Computed values

Calculations on BaCu2SnGe (I4mm) (+1.2% biaxial strain in the (001) plane) with GGA-PBEsol yield a volume of 21.5 Å³ per atom.

With HSE, we obtain for Ti2Mo2C3N (R-3m) a volume of 9.9 Å³ per atom.